First-principles data

When Sc₂TiNbGe₂(001) surface (space group P-4m2, #115) (7.3 Å film) is calculated with hybrid DFT (HSE06) (remark: doubtful), the work function is 2.7 eV.
We ran hybrid DFT (HSE06) on PtNi₃(100) surface (space group I4/mmm, #139) (3.6 Å film) (remark: doubtful: the cells may be in different spin or electronic states, so their differences needn't come from the stated change) and found that its work function is 4.8 eV.
When LaPtRhGe₂(100) surface (space group P4/nmm, #129) (8.5 Å film) is calculated with DFT (PBEsol), the work function is 4.1 eV.
When Ti₄CrPd₃(110) surface (space group P4/mmm, #123) (8.3 Å film) is calculated with DFT (r2SCAN) (remark: doubtful), the work function is 4.2 eV.
When a (100) film of Y3Sc7 (about 8 Å thick ({110} on the underlying cubic axes), with Zr for the outermost Sc) is calculated with DFT (r2SCAN), the work function is 3.1 eV.
When ScNiCu(110) surface (space group I4mm, #107) (11.3 Å film) is calculated with DFT (PBEsol), the work function is 3.7 eV.
We ran DFT (r2SCAN) on BaLaZn₂Si₂(11-20) surface (space group P-3m1, #164) (4.2 Å film) and found that its work function is 2.6 eV.
We ran DFT (r2SCAN) on HfTiPdCu(110) surface (space group P4mm, #99) (9.1 Å film) and found that its work function is 4.3 eV.
When the (110) surface of Ti5S4 (space group I4/m) (19.7 Å film) is calculated with DFT (r2SCAN), the work function is 3.5 eV.
When PtSTe(010) surface (space group P2₁/m, #11) (13.6 Å film) is calculated with vdW-DF2, the work function is 5.0 eV.
When the (101) surface of TaNb2Mo3 (space group P4/mmm) (12.1 Å film) is calculated with v2-sregTM, the work function is 3.8 eV.
We ran TM on a (100) film of SrIn2Bi (about 10 Å thick (on the ordered crystal's own axes)) and found that its work function is 3.4 eV.
We ran DFT (r2SCAN) on a (110) film of VFe2Pt3 (about 8 Å thick ({110} on the underlying tetragonal axes), with Mn for the outermost Fe) (remark: doubtful) and found that its work function is 4.6 eV.
We ran r2SCAN+rVV10 on YScIr(001) surface (space group Pnma, #62) (8.6 Å film) and found that its work function is 3.1 eV.
We ran optPBE-vdW on Ba₃Cu₂O₆(101) surface (space group I4/mmm, #139) (3.8 Å film) and found that its work function is 4.4 eV.
We ran r2SCAN-L on a (110)-oriented film of Mg₄ZnGa (about 12 Å thick, with Al for the outermost Ga) and found that its work function is 3.8 eV.
When Ta₄CoP(101) surface (space group P4/mcc, #124) (7.7 Å film) is calculated with DFT (r2SCAN), the work function is 4.2 eV.
When a (110)-oriented film of RuCo₂Al (about 8 Å thick, with Pt for the outermost Al) is calculated with HSEsol (remark: doubtful), the work function is 5.0 eV.
We ran DFT (r2SCAN) on Sr₂AuAl(11-20) surface (space group R3m, #160) (4.5 Å film) and found that its work function is 2.8 eV.
When a sheet of TeAsCl (space group P63mc) (5 layers) is calculated with r2SCAN+D3(BJ) (remark: doubtful), the work function is 7.3 eV.
When Sc₃As₂S(010) surface (space group Immm, #71) (10.7 Å film) is calculated with mBEEF, the work function is 3.5 eV.
When the (10-10) surface of CrIr2 (space group P-62m) (6.2 Å film) is calculated with PBEsol+SOC, the work function is 5.1 eV.
We ran hybrid DFT (HSE06) on the (001) surface of CoPd2 (space group C2/m) (11.9 Å film) and found that its work function is 4.6 eV.
When the (001) surface of ZrTa4C5 (space group I4/mmm) (11.2 Å film) is calculated with hybrid DFT (HSE06), the work function is 3.5 eV. Measurements on Ta0.8Zr0.2C (alloy) find a work function of 4.01 eV (polycrystal, 1800 K, effective work function for A = 120 A/cm2/K2, vacuum hot-pressed, thermionic emission).